La₃CeCu₂O₈ [Amm2] / MS-B86bl / spin polarisation in the vicinity of the Fermi level 35.75 % / largest on-site spin moment 0.175 μ_B
Rb$_{2}$OsF$_{6}$ [Fm$\bar{3}$m, no. 225], neutral fluorine-site vacancy (VF), 36-atom host supercell / r²SCAN / spin polarisation in the vicinity of the Fermi level -99.97 % / total magnetization of the cell 9 μ_B / largest on-site spin moment 1.678 μ_B
CoCu$_{2}$Al(010) surface [C2/m, no. 12], 5.4 Å slab / r2SCAN+rVV10 (remark: doubtful) / spin polarisation in the vicinity of the Fermi level -19.04 %
BiNiF$_{6}$ [R$\bar{3}$, no. 148] / r2SCAN+rVV10 (remark: doubtful) / spin polarisation in the vicinity of the Fermi level -25.31 %
RhPtNi$_{2}$(100) surface [I$\bar{4}$m2, no. 119], 3.6 Å slab / GGA-PBEsol (remark: doubtful) / spin polarisation in the vicinity of the Fermi level -33.40 %
Cr2Al3 [P4132], (001) surface, 11.3 Å film / GGA-PBEsol (remark: doubtful: the cells may be in different spin or electronic states, so their differences needn't come from the stated change) / spin polarisation in the vicinity of the Fermi level -1.45 %
CoAg3Cu2 [P3m1], (11-20) surface, 5.4 Å film / HSE (remark: doubtful) / spin polarisation in the vicinity of the Fermi level -7.12 %
MnPd$_{12}$Au$_{3}$ [P4/mmm, no. 123] / GGA-PBEsol (remark: doubtful) / spin polarisation in the vicinity of the Fermi level 3.84 %
paramelaconite (Cu$_{4}$O$_{3}$), nitrogen-on-oxygen substitution (NO) (site 1 of 2), with 16.7% nitrogen / r²SCAN / spin polarisation in the vicinity of the Fermi level 31.23 %
Ti$_{2}$IrCo$_{2}$PtAl$_{2}$ [P$\bar{4}$m2, no. 115] / N12 / spin polarisation in the vicinity of the Fermi level 16.83 % / largest on-site spin moment 1.015 μ_B
La$_{3}$Cu$_{2}$BiO$_{8}$ [P4mm, no. 99] / SCAN+rVV10 / spin polarisation in the vicinity of the Fermi level -1.10 % / largest on-site spin moment 0.041 μ_B
Cr$_{8}$N [P4$_{2}$/mnm, no. 136], neutral antisite nitrogen on the chromium sublattice (NCr) (8-fold site), 36-atom host supercell / GGA-PBEsol / spin polarisation in the vicinity of the Fermi level -0.13 % / total magnetization of the cell 0.552 μ_B / largest on-site spin moment 0.276 μ_B
Mg$_{15}$Co [P$\bar{6}$m2, no. 187], zinc-on-magnesium substitution (ZnMg) (site 5 of 5), 1-in-45 replacement / r2SCAN+rVV10 / spin polarisation in the vicinity of the Fermi level -9.22 % / largest on-site spin moment 1.956 μ_B
FeNi2GeO6 [R3], Al substituting for Ge, 1 in 4 / r²SCAN / spin polarisation in the vicinity of the Fermi level 96.14 % / total magnetization of the cell 31 μ_B / largest on-site spin moment 3.985 μ_B
Heusler MnRh$_{2}$Al(110) surface, 4.2 Å slab / optB86b-vdW (remark: doubtful) / spin polarisation in the vicinity of the Fermi level 30.91 %
Y$_{2}$Cr$_{2}$CSi$_{2}$ [C2/m, no. 12], neutral antisite chromium on the yttrium sublattice (CrY), 28-atom host supercell / SCAN+rVV10 (remark: doubtful) / spin polarisation in the vicinity of the Fermi level 11.47 % / total magnetization of the cell 4.307 μ_B / largest on-site spin moment 3.605 μ_B